| formula | symmetry | case | theory | remark | result |
|---|---|---|---|---|---|
| amorphous In-Ga-Zn oxide (In:Ga:Zn = 1:2:1) | - | In atom (bonded to 6 O; 3.54 Å from the defect) at an O vacancy holding two H (charge 0; as two H on metals; the missing O was bonded to 1 Ga and 3 Zn; nearest metals Zn at 1.7 Å, Zn at 1.9 Å, Zn at 1.9 Å, Ga at 2.4 Å and In at 3.5 Å) | r²SCAN | not checked against measurements; a learned potential made the glass; includes a lasting rearrangement of the glass; with the core hole its sign may differ | initial-state In 1s core-level binding energy shift relative to the In average in the defect-free film -0.94 eV; initial-state ΔBE(In 1s) vs. the same atom without the defect -0.42 eV |
| amorphous InGaZnO₄ with a low mass density of 5.24 g cm⁻³ | - | O atom (neighbours Ga at 1.85 Å (which has 4 O), Zn at 1.95 Å (4 O), In at 2.01 Å (5 O)), quenched structure 6, no defects | r2SCAN ΔSCF | not checked against measurements; a learned potential made the glass | ΔEB(O 1s) with respect to the pristine-film O average -0.49 eV |
| Ta₅GeB₂ | I4/mcm | r²SCAN geometry | PBEsol + Boltzmann transport with a constant mean free path | the same calculation in r2SCAN missed its lab check | ordinary Hall coefficient for B ∥ a and ωcτ ≪ 1 at 295 K (RH < 0 for electrons) 4.69 ×10⁻¹⁰ m³/C; ordinary part of the weak-field Hall coefficient at 295 K for H//c (RH < 0 if electron-like) 4.17 ×10⁻¹⁰ m³/C; orientation-averaged normal Hall coefficient at 295 K (low field, negative for n-type conduction) 4.51 ×10⁻¹⁰ m³/C |
| hcp elemental ruthenium | P6₃/mmc | Ta at a substitutional site (TaRu) | RPBE | the same calculation in PBEsol missed its lab check | relaxation volume 4.3 Å³; biaxial strain coefficient of the formation energy, (001) plane, tensile strain positive -95 meV/%; slope of defect formation energy vs. axial tensile strain, uniaxial stress in the [100] direction -36 meV/% |
| bare, unpassivated (0001) surface of the α polymorph of Al₂O₃ | - | Ta atom (bonded to 5 Cl, and to 3 O of the surface) of intact adsorbed TaCl5, coverage = 0.73/nm2 | PBEsol ΔSCF on r2SCAN+rVV10 geometries | its lab check passed, but had no case like this; its calibration, in a metal, may not carry over; less sure, as electrons probably drifted into a level that the hole pulls down; less sure for a transition metal in a compound | Ta 4f7/2 XPS binding energy referred to the vacuum level of the surface before adsorption and calibrated to a single measured peak 31.78 eV |
| gas-phase dissociation AlBr3(PMe3) → AlBr3 + PMe3 | - | - | r2SCAN-D4//ωB97X-D3(BJ) | not checked against measurements | ΔE_diss(0 K) 1.65 eV |
| the reaction CH3CCH* → CH3CC* + H* on Mo(110) | - | - | RPBE//rev-vdW-DF2 | not checked against measurements | reaction energy with each species adsorbed separately -0.03 eV |
| InGaZnO4 (R3m) with Sc on 25% of the Zn sites (3.1×10²¹ cm⁻³) | - | crystal with Ga and Zn in separate layers, periodic array of neutral dopants, at the undoped r2SCAN lattice, no spin-orbit coupling | TASK on r2SCAN geometries | not checked against measurements | doping-induced conduction band edge shift (aligned at the host cores) -0.064 eV; CBM spectral weight 98 %; Sc contribution to the conduction band minimum 1.3 % |